crystal & space group & system & theory & remark & result \\
\hline
diamond (carbon) & - & W$_{\mathrm{i}}$, with the pure elements as reservoirs & rev-vdW-DF2 with HSE06 band edges & a lower state may be missing; not converged with the cell's size; not checked against measurements & defect formation energy at mid-gap 20.41 eV; most stable charge state with the Fermi level at midgap 0.00 e \\
isolated Ti adatom on an unsupported GaSe monolayer & - & - & r²SCAN+rVV10 & such values missed their lab check & (2+/+) CTL above the VBM 0.10 eV; (2+/+) CTL below the CBM 2.49 eV; ε(+2/+1) − E$_{vac}$ -5.99 eV \\
a-InGaZnO$_{4}$ model prepared by cooling at 3 K/ps & - & O atom (bonded to 2 In, 1 Ga and 1 Zn; 3.06 Å from the defect) at interstitial H (charge +1; as a hydroxyl; nearest metals Zn at 2.4 Å, In at 2.6 Å, In at 2.7 Å, In at 2.8 Å and In at 2.8 Å) & LAK on r²SCAN geometries & such values missed their lab check; a learned potential made the glass & ¹⁷O quadrupole coupling C_Q (eQV_zz/h) -2.57 MHz \\
gas-phase dissociative electron attachment e⁻ + ZnMe(SH) → ZnMe⁻ + SH & - & - & CCSD(T)//ωB97X-D3(BJ) & not checked against measurements & thermochemical threshold at 0 K 2.92 eV \\
Al2O3/SiO2 on Si(001) & - & O atom (bonded to 1 Si at 1.60 Å and 1 Al at 1.72 Å with an angle of 161°; 2.2 Å into the amorphous SiO2 from the SiO2/Al2O3 interface nearest the channel's upper face) in a stack & r²SCAN ΔSCF on HSE06 geometries & atoms' shifts narrowly missed their lab check; one small model of the interface & O 1s core-electron binding-energy shift ΔE$_{b}$ against the interior average of the amorphous SiO$_{2}$ on the top face of the channel -0.77 eV \\
beta-silicon nitride & - & N$_{\mathrm{i}}$, charge 0, spin 1/2, about Cs symmetry, nucleus: N with 3 Si at 1.71 to 1.74 Å, 3.7 Å from the atom with the most spin, mean of 2 alike & r²SCAN on HSE06 geometries & - & ¹⁴N nuclear quadrupole coupling constant -2.22 MHz; net unpaired spin inside the atomic Voronoi polyhedron 0.024 electrons \\
gas-phase reaction Zr(CH3O)(MeCp)2(CH3) → Zr(CH3O)(MeCp)2 + CH3 & - & - & r²SCAN-D4//PBE0-D3(BJ) & not checked against measurements & ΔH$_{rxn}$ at 298 K 228.3 kJ mol⁻¹ \\
rutile TiO2 & P42/mnm & Cu on Ti's site, charge -2, spin 1/2, about C2h symmetry, nucleus: O with 2 Ti at 1.82 to 1.91 Å and 1 Cu at 2.10 Å, 2.1 Å from the atom with the most spin, mean of 2 alike & r²SCAN on HSE06 geometries & in a test radical the isotropic part was over 25% off the all-electron value & isotropic hyperfine parameter a for ¹⁷O -20.6 MHz; anisotropic ¹⁷O hyperfine coupling constant b (A∥ = a + 2b) -8.79 MHz \\
Nd in place of Al at the 180° domain wall on (10-10) in wurtzite AlN & - & the zigzag inversion boundary IDB*, charge 0, one defect per 93 Å² of wall, wall moving held flat & r²SCAN+rVV10 & not checked against measurements & ΔE‡ of the domain-wall step through the defect, easier direction 3.408 eV; activation energy of the single wall step that crosses the defect, taken in the harder direction 3.469 eV; largest overall uphill energy for the domain wall to get past the defect, easier of the two directions 3.531 eV; overall migration barrier of the domain wall past the defect in the harder direction 3.575 eV; domain-wall motion barrier without the defect, for the same wall area 3.109 eV \\
the reaction Mo(NH)Br4* → MoBr4* + NH* on Mo/N-terminated β-Mo2N(001) & - & - & optB88-vdW//rev-vdW-DF2 & the same calculation in rev-vdW-DF2 missed its lab check; further bonds break past the saddle & intrinsic activation energy of the surface step, from the adsorbed reactant 0.96 eV \\
OH-covered monoclinic HfO$_{2}$($\bar{1}$11) (2.3 terminal OH nm⁻², 2.3 bridging OH nm⁻²) & - & band of the O-H stretch of OH bonded to Hf (one mode per cell) at the reacting site before the step O-H* + WF6 → O-WF5* + HF, 1.3 nm² cell & PBEsol & - & mean length of the bonds involved in the stretch 0.972 Å \\
gas-phase reaction dmbd → CH3C(CH2)C(CH2)CH2 + H & - & dmbd: 2,3-dimethylbutadiene & r²SCAN-D4//PBE0-D3(BJ) & not checked against measurements & ΔH$_{rxn}$ at 298 K 355.7 kJ mol⁻¹ \\
1st intermediate of aq. Ge-O cleavage by HCl (Ge(OH)$_{3}$-OGe(OH)$_{3}$, cluster model for GeO$_{2}$) & - & 3 further explicit waters, etchant at 1 mol/L, its parts already together, associative path; at this point: adduct & B3LYP-D4/C-PCM & - & Ge–O(leaving group) distance 1.872 Å; germanium–chlorine distance in the new bond 2.447 Å; new bond–leaving group bond angle 179 degrees \\
In-Ga-Zn oxide (amorphous, 5:1:6 metal atomic ratio) & - & O atom (bonded to 1 In, 1 Ga and 2 Zn; 2.81 Å from the defect) at interstitial H (charge -1; as H on metal; nearest metals Zn at 1.6 Å, Zn at 1.7 Å, In at 2.7 Å, In at 3.4 Å and Ga at 3.6 Å) & r2SCAN & not checked against measurements; a learned potential made the glass; usually not the lowest form at this charge; includes a lasting rearrangement of the glass; without the cell's charged background, about 0.2 eV higher per unit of positive charge; with the core hole its sign may differ & O 1s XPS binding energy shift (initial-state approximation) referenced to the mean of all O sites in the defect-free film -0.02 eV; ΔE$_{B}$(O 1s, initial state) with respect to the same site in the defect-free cell -0.21 eV \\
In-Ga-Zn oxide (amorphous, 1:3:6 metal atomic ratio) & - & 21 Ga atoms, defect-free, quenched sample 1 & r2SCAN & not checked against measurements; a learned potential made the glass & SD over atoms of the Ga 1s chemical shift (initial state) 0.25 eV; minimum initial-state Ga 1s binding energy shift relative to the mean -0.49 eV; max. initial-state Ga 1s BE shift (vs. the mean of these Ga atoms) 0.51 eV \\
borophosphosilicate glass with three B and two P to 14 Si (modelled as Si28B6P4O75) & - & reaction P=O + H2O → P(OH)-OH of one molecule with one P=O bond, at one 1.45 Å bond picked as typical, with the attacked P bonded to O at 1.45, O at 1.57, O at 1.57 and O at 1.58 Å, and the double bond's O to P at 1.45 Å, the 2nd of 2 such, before the molecule comes & r²SCAN+rVV10 & the glass is a bond-switching model & QTAIM charge of the attacked P center 3.75 e; Bader net atomic charge q(O) of the double-bond oxygen -1.46 e \\